Crystal	Symmetry	Case	Method	Remark	Result
In2GeSTe2	I4mm	(100) face, slab thickness = 8.4 Å	PBEsol	-	workfunction 4.4 eV
Ta2W2SSe7	P3m1	-	vdW-DF3-opt2	-	density of states within about 0.4 eV of the Fermi energy 0.369 states/eV per atom
MgInAlTe4	I-4	Ti_In center, 1-in-5 replacement	PBEsol+SOC	-	net spin magnetisation per cell 1.003 μ_B; largest single-site spin moment (m_max) 0.852 μ_B; largest single-atom μ_orb (magnitude) 0.025 μ_B
Pt2B	Fddd	(010) surface, 4.3 Å film	r2SCAN	-	E_surf 1.7 J/m^2
TaPt12Al3	P4/mmm	neutral B interstitial, 32-atom cell	r²SCAN+SOC	-	density of states within about 0.4 eV of the Fermi energy 0.317 states/eV per atom
ZnTe2V2O10	P-1	Va_O× center (site 1 of 5), 30-atom supercell	r2SCAN	-	net spin magnetisation per cell 2 μ_B
MnRhAsO	P4/nmm	Vac_Rh× center, 32-atom supercell	HISS	-	net spin magnetisation per cell 0.001 μ_B; largest single-site spin moment (m_max) 4.245 μ_B
Pd4Ge	Cmmm	(100) face, slab thickness = 4.0 Å	HSE06	doubtful	density of states within about 0.2 eV of the Fermi energy 0.264 states/eV per atom
Mg7InCu2Ga2	I212121	long dopant–dopant distance	PBEsol	doubtful: the cell, or its vacuum, may be too small for this result	pair interaction energy E_int (negative values indicate attraction) 0.087 eV
VRh2Ga	I4/mmm	-	SOGGA	doubtful: it includes the strain energy of another functional's geometry	ΔEf -0.6 eV/atom
Cu2Sb3	R-3c	-	PBEsol	-	ΔEf 0.1 eV/atom
Y3CuSiSe7	P63	I_Se center (site 2 of 3), 1-in-14 replacement	PBEsol+U	doubtful	net spin magnetisation per cell 0.373 μ_B; largest single-site spin moment (m_max) 0.072 μ_B
TaSb	P213	-	PET-OMat-S (machine-learned potential)	-	ΔEf 0.0 eV/atom
Cd2Hg4STe5	P3m1	-	r2SCAN	-	unit cell dimension a 4.577 Å; cell parameter along the c axis 22.37 Å
ordered Sn0.5Ge0.5	Pmma	-	r2SCAN	-	ΔEf 0.1 eV/atom
NiCuAl	Cmcm	-	LDA	doubtful: it includes the strain energy of another functional's geometry	ΔEf -0.4 eV/atom
FePd3Cu	Cmcm	-	EAM (force field)	-	volume per atom 14 A^3/atom
Nb4W3Mo4	-	slab model of the (110) surface, film thickness ~9 Å, plane indexed on the ordered lattice, Cr replacing the outermost W atoms	HSEsol	-	density of states within about 0.2 eV of the Fermi energy 0.590 states/eV per atom
NbGe	P213	(001) face, slab thickness = 15.3 Å	PET-OMAD-S (machine-learned potential)	-	E_surf 1.9 J/m^2
Ti5NbRu6	Immm	(001) surface, 13.0 Å film	r²SCAN+SOC	-	density of states within about 0.2 eV of the Fermi energy 0.600 states/eV per atom
PdGeSe3	C2/m	-	mTASK	-	strong-absorption onset (α = 10 μm⁻¹) 2.238 eV; R(589 nm) 31.98 %; real part of the complex refractive index at 589 nm 3.587; imaginary part of the refractive index at 589 nm 0.232; real part of the complex refractive index at 193 nm 2.289; imaginary part of the refractive index at 193 nm 1.419
Hf2Pt2AlSb	Fdd2	-	r2SCAN	-	unit cell dimension a 8.863 Å; lattice constant b 8.863 Å; cell parameter along the c axis 12.53 Å
RaMg2S3	Immm	(010) face, slab thickness = 13.0 Å	r2SCAN	-	E_vac − E_VBM 4.9 eV
InAlS3	Cmc21	2D slab, 3 layers thick	r²SCAN+D3(BJ)	-	EA 4.5 eV